Calculated properties

r²SCAN run on Sc2Ni5GaB2 (space group P4/mbm, no. 127) finished: free-carrier plasma energy without interband screening = 3.71 eV, minimum unscreened plasma energy over polarizations = 3.06 eV, first (lowest) plasmon energy = 13.35 eV, solar-weighted absorptance of an optically thick sample = 46 %, luminous transmittance of a 10 nm thick film = 34 %, spectral width of the indefinite-permittivity range = 0.00 eV
r2SCAN+rVV10 run on C10H22Cl2CuN2O8S2 (space group P-1, no. 2) finished: 2p orbital population per N atom (occupied states) = 3.6, occupied N 2p band centre relative to the VBM = -6.19 eV, 1s orbital population per H atom (occupied states) = 0.6, occupied H 1s band centre relative to the VBM = -6.12 eV, 3d orbital population per Cu atom (occupied states) = 9.4, occupied Cu 3d band centre relative to the VBM = -2.76 eV